Calculated properties

With r2SCAN, we obtain for OsRh31Ge16 [Pm, No. 6] a rigidity modulus of 79 GPa and a Young's modulus E of 212 GPa.
With r2SCAN+rVV10, we obtain for zinc-blende GeSi [F-43m] an average volume per atom of 21 Å³ per atom.
With r2SCAN+rVV10, we obtain for Sc2Hf5S13 [R3] an incompressibility of 44 GPa.
Calculations on the (3 1 1) surface plane of Na5WSbSe8 [Fdd2, No. 43] with r2SCAN+rVV10 yield an E_surf of 0.3 J/m^2.
Calculations on TlYSe2 [I4/mcm, No. 140] with HSE06+D3 yield a net spin moment of 0.0 μ_B/atom.
Calculations on the (2 2 1) surface plane of Ni5Pt3 [Cmmm, No. 65] with r2SCAN yield a work function Φ of 5.0 eV.
With PBEsol, we obtain for WNi12Ge3 [Im-3m, No. 229] an incompressibility of 228 GPa.
Calculations on Sr2CuSiI [P63/mmc, No. 194] with r2SCAN+rVV10 yield a rigidity modulus of 27 GPa and a Young's modulus E of 66 GPa.
Calculations on W16Mo15Ga [Immm, No. 71] with r2SCAN yield a calculated energy band gap of 0.0 eV.
With r2SCAN, we obtain for Zr2Re7N14 [Amm2, No. 38] an incompressibility of 236 GPa.
Calculations on NaLaMgTeO6 [P21, No. 4] with r2SCAN yield a D_calc of 5.60 g/cc, a decomposition energy (negative if stable) of -15 meV/atom and a cohesive energy per atom of 5.02 eV/atom.
With r2SCAN, we obtain for the (201) surface of L10 FePd [P4/mmm] a work function Φ of 4.4 eV.
Calculations on GeAs2O7 [Pnn2, No. 34] with G₀W₀@r2SCAN yield a calculated fundamental band gap from G₀W₀ of 5.78 eV.
Calculations on CuGe12Si16P3 [P1, No. 1] with r2SCAN yield a D_calc of 3.71 g/cc, a decomposition energy (negative if stable) of 70 meV/atom and a cohesive energy per atom of 4.21 eV/atom.
With r2SCAN, we obtain for the (0 0 1) surface plane of Ca5YGe3 [Pnma, No. 62] a work function Φ of 2.8 eV.
With r2SCAN, we obtain for the (0 0 1) surface plane of Mg2ZrO4 [P4122, No. 91] an E_surf of 1.3 J/m^2.
Calculations on La6VO12 [R-3] with r2SCAN yield an average volume per atom of 16 Å³ per atom.
With r2SCAN, we obtain for the (0 1 0) surface plane of ZrTl [Cmcm, No. 63] an E_surf of 0.9 J/m^2.
Calculations on La4Pd2ThTe8 [Pm, No. 6] with r2SCAN+rVV10 yield a rigidity modulus of 19 GPa and a Young's modulus E of 52 GPa.
With r2SCAN, we obtain for CsTa2WTeSe3S2 [Amm2, No. 38] an E_f of -1.0 eV/atom.
Calculations on VO2(IO3) [Pc, No. 7] with r2SCAN+D4 yield a D_calc of 4.49 g/cc.
Calculations on the (100) surface of NbIrSn [F-43m] with r2SCAN yield an E_surf of 2.5 J/m^2.
Calculations on RbAcTa2O7 [P4/mmm, No. 123] with r2SCAN yield an incompressibility of 88 GPa.
Calculations on CdHf2Zr2N3 [P63/mmc, No. 194] with r2SCAN yield an incompressibility of 184 GPa.
With r2SCAN+rVV10, we obtain for TbYSb2 [R-3m, No. 166] a D_calc of 6.88 g/cc, a decomposition energy (negative if stable) of 0 meV/atom and a N(EF) of 0.11 per eV per atom.
Calculations on Mg4Zn3O7 [Cmmm] with r2SCAN yield a net spin moment of 0.0 μ_B/atom.
Calculations on W3NiGa2C [Fd-3m, No. 227] with PBEsol yield a net spin moment of 0.0 μ_B/atom.
Calculations on Zn8P2SeS3Br2 [P-4, No. 81] with HSE06 yield an E_f of -0.7 eV/atom.
Calculations on Cd2SiS4 [I-42m] with r2SCAN+rVV10 yield an incompressibility of 39 GPa.
With r2SCAN+rVV10, we obtain for the (1 1 -1) surface plane of Te4S5 [C2, No. 5] an E_surf of 0.2 J/m^2.
With r2SCAN, we obtain for the (1 1 -1) surface plane of Ag2MgSn3Se4S4 [C2/m, No. 12] an E_surf of 0.4 J/m^2.
With r2SCANh, we obtain for CaBe8N6 [C2/m, No. 12] an E_f of -1.2 eV/atom.